1. tetragonal BaTiO3(100) covered by ZrTe2(0001): r2SCAN+rVV10 (remark: this method failed a lab check: work of separation) work per unit area to separate the interface into two free surfaces 0.417 J/m^2
2. Fm-3m TiN(100) on F-43m TaRuSb(100): r2SCAN+rVV10 (remark: this method failed a lab check: work of separation) work per unit area to separate the interface into two free surfaces 2.12 J/m^2
3. InOBr/WTeSe bilayer: r2SCAN+rVV10 with HSE06 band edges (remark: this method failed a lab check: barrier for holes) valence-band edge of WTeSe above that of InOBr 2.49 eV
4. SrZrN2(10-14) covered by tetragonal HfO2(100): r2SCAN+rVV10 work per unit area to separate the interface into two free surfaces 2.03 J/m^2, minimum interfacial distance 2.15 Å, interface dipole potential 1.33 eV
5. Cu(001) in contact with LiTaO3(10−10): r2SCAN+rVV10 interfacial distance 1.69 Å
6. P212121 KAs(001) on Fm-3m Na2S(110): r2SCAN+rVV10 work per unit area to separate the interface into two free surfaces 0.341 J/m^2, minimum interfacial distance 2.94 Å, interface dipole potential -0.663 eV
7. GaSe/MoSe2 bilayer: r2SCAN+rVV10 interface binding energy 14.4 meV/Å², interlayer distance 3.53 Å, interface dipole energy -0.0337 eV
8. CaGe2O5(10-1) covered by Sb(0001): r2SCAN+rVV10 (remark: this method failed a lab check: work of separation) work per unit area to separate the interface into two free surfaces 0.435 J/m^2
9. Ba2TiO4(001) covered by InTe(100), lattice match 2: r2SCAN+rVV10 (remark: this method failed a lab check: work of separation) work per unit area to separate the interface into two free surfaces 0.489 J/m^2
10. TlBiTe2(0001) deposited on rhombohedral Al2O3(0001): r2SCAN+rVV10 with HSE06 band edges valence-band edge of TlBiTe2 above that of Al2O3 2.16 eV, conduction-band edge of TlBiTe2 above that of Al2O3 -5.84 eV
11. Fd-3m MgIn2S4(100) on P-31m BaSb2O6(10-12): r2SCAN+rVV10 work per unit area to separate the interface into two free surfaces 1.12 J/m^2, minimum interfacial distance 1.98 Å, interface dipole potential 1.91 eV
12. NaN3(01-12) deposited on GaAs(100): r2SCAN+rVV10 with HSE06 band edges valence-band edge of NaN3 above that of GaAs -2.46 eV, conduction-band edge of NaN3 above that of GaAs 1.47 eV
13. Cu2WS4/BiITe bilayer: HSE06 with r2SCAN's spin-orbit shift calculated bandgap of BiITe 1.17 eV, calculated bandgap of Cu2WS4 2.48 eV
14. Mg0.25Zn0.75O/Mg0.0625Zn0.9375O on GaN(0001): HSE06 with spin–orbit coupling (remark: this method failed a lab check: barrier for holes) valence-band edge of Mg0.25Zn0.75O above that of Mg0.0625Zn0.9375O -0.172 eV
15. FePd(001) covered by Li(100): r2SCAN+rVV10 work per unit area to separate the interface into two free surfaces 2.42 J/m^2, minimum interfacial distance 2.56 Å, Φ(Li) − Φ(FePd) -1.61 eV
16. MoSeTe/WSeS bilayer: HSE06 with r2SCAN's spin-orbit shift calculated bandgap of WSeS 1.90 eV, calculated bandgap of MoSeTe 1.59 eV
17. NbIr3(111) covered by TaO2(100): r2SCAN+rVV10 work per unit area to separate the interface into two free surfaces 3.10 J/m^2, minimum interfacial distance 2.03 Å, Φ(TaO2) − Φ(NbIr3) -0.497 eV
18. Al4CO4(110) deposited on AlN(10-10): r2SCAN+rVV10 with HSE06 band edges valence-band edge of Al4CO4 above that of AlN 0.111 eV, conduction-band edge of Al4CO4 above that of AlN -0.325 eV
19. P2/c ZnWO4(010) on Cmc21 Si2N2O(010): r2SCAN+rVV10 with HSE06 band edges valence-band edge of ZnWO4 above that of Si2N2O -1.96 eV, conduction-band edge of ZnWO4 above that of Si2N2O -4.26 eV
20. Zr5Ge3 on SiGe(110): r²SCAN specific interface energy γ_i 0.725 J/m^2
21. rhombohedral LaAlO3(01-12) covered by In2S3(001): r2SCAN+rVV10 minimum interfacial distance 2.04 Å
22. AgBr(111) deposited on InP(111)B, lattice match 3: r2SCAN+rVV10 with HSE06 band edges valence-band edge of AgBr above that of InP -0.868 eV, conduction-band edge of AgBr above that of InP -0.305 eV
23. BeGeAs2 in I-42d: r2SCAN+rVV10 theoretical density 4.90 g/cc, energy relative to competing phases -66 meV atom⁻¹, cohesive energy (E_coh) 3.76 eV per atom
24. P63mc CdBr2(0001) [4H polytype] on Fm-3m CaF2(111), fit 2: r2SCAN+rVV10 with HSE06 band edges valence-band edge of CdBr2 above that of CaF2 1.73 eV, conduction-band edge of CdBr2 above that of CaF2 -3.87 eV